Computed values

the gas-phase reaction HfCl(OiPr)3 → HfCl(OiPr)2 + OiPr | CCSD(T)//PBE0-D3(BJ) (remark: not checked against measurements) | DH_298 (bond dissociation enthalpy): 520.0 kJ mol⁻¹
gas-phase reaction BiH2(OSiMe3) → BiH2 + OSiMe3 | r2SCAN-D4//PBE0-D3(BJ) (remark: not checked against measurements) | DH_298 (bond dissociation enthalpy): 278.2 kJ mol⁻¹
gas-phase reaction IrCp(CO)(PMe3) → IrCp(PMe3) + CO | r2SCAN-D4//PBE0-D3(BJ) (remark: not checked against measurements) | DH_298 (bond dissociation enthalpy): 322.7 kJ mol⁻¹
gas-phase reaction Cu(iPr-fmd)2 → Cu(iPr-fmd) + iPr-fmd, iPr-fmd: N,N'-diisopropylformamidinato | ωB97M(2)//PBE0-D3(BJ) (remark: not checked against measurements) | DH_298 (bond dissociation enthalpy): 249.5 kJ mol⁻¹
gas-phase reaction MoF2(OH)3 → MoF(OH)3 + F | PBE0-D3(BJ) | DH_298 (bond dissociation enthalpy): 425.7 kJ mol⁻¹ | ΔS_rxn at 298 K and 1 bar: 144 J/(mol K)
gas-phase reaction CH2F2 → CHF2 + H | PBE0-D3(BJ) | DH_298 (bond dissociation enthalpy): 405.2 kJ mol⁻¹ | ΔS_rxn at 298 K and 1 bar: 124 J/(mol K)
the gas-phase reaction Si(SiH3)Cl3 → SiCl3 + SiH3 | ωB97M(2)//PBE0-D3(BJ) | DH_298 (bond dissociation enthalpy): 326.7 kJ mol⁻¹
the gas-phase reaction CrO2 → CrO + O | PBE0-D3(BJ) (remark: not checked against measurements) | DH_298 (bond dissociation enthalpy): 481.5 kJ mol⁻¹ | ΔS_rxn at 298 K and 1 bar: 130 J/(mol K)
gas-phase reaction AlMe2Br → AlMe2 + Br | PBE0-D3(BJ) (remark: not checked against measurements) | DH_298 (bond dissociation enthalpy): 432.9 kJ mol⁻¹ | ΔS_rxn at 298 K and 1 bar: 125 J/(mol K)
gas-phase reaction AlCl → Al + Cl | PBE0-D3(BJ) (remark: not checked against measurements) | DH_298 (bond dissociation enthalpy): 497.5 kJ mol⁻¹ | ΔS_rxn at 298 K and 1 bar: 102 J/(mol K)
gas-phase reaction NbF4(NEt2) → NbF4 + NEt2 | r2SCAN-D4//PBE0-D3(BJ) (remark: not checked against measurements) | DH_298 (bond dissociation enthalpy): 298.4 kJ mol⁻¹
gas-phase reaction Si(allyl)(NMe2)3 → Si(NMe2)3 + allyl | ωB97M(2)//PBE0-D3(BJ) (remark: not checked against measurements) | DH_298 (bond dissociation enthalpy): 327.1 kJ mol⁻¹
gas-phase reaction Ru(C6H6)(cod) → Ru(C6H6) + cod, cod: 1,5-cyclooctadiene | ωB97M-V//PBE0-D3(BJ) (remark: not checked against measurements; unsure, as CCSD(T) disagrees) | DH_298 (bond dissociation enthalpy): 341.1 kJ mol⁻¹ | G(products) − G(reactants) at 298 K and 1 bar: 277 kJ mol⁻¹ | G(products) − G(reactants) at 500 K and 1 bar: 232 kJ mol⁻¹ | G(products) − G(reactants) at 700 K and 1 bar: 189 kJ mol⁻¹
gas-phase reaction Zr(OMe)3(OtBu) → Zr(OMe)3 + OtBu | ωB97M-V//PBE0-D3(BJ) (remark: not checked against measurements) | DH_298 (bond dissociation enthalpy): 477.9 kJ mol⁻¹ | G(products) − G(reactants) at 298 K and 1 bar: 422 kJ mol⁻¹ | G(products) − G(reactants) at 500 K and 1 bar: 380 kJ mol⁻¹ | G(products) − G(reactants) at 700 K and 1 bar: 338 kJ mol⁻¹
the gas-phase reaction ZnCl(Me-amd) → Zn(Me-amd) + Cl, Me-amd: N,N'-dimethylacetamidinato | PBE0-D3(BJ) | DH_298 (bond dissociation enthalpy): 449.7 kJ mol⁻¹ | ΔS_rxn at 298 K and 1 bar: 134 J/(mol K)
the gas-phase reaction Ge(tBu)Cl3 → GeCl3 + tBu | PBE0-D3(BJ) | DH_298 (bond dissociation enthalpy): 287.7 kJ mol⁻¹ | ΔS_rxn at 298 K and 1 bar: 210 J/(mol K)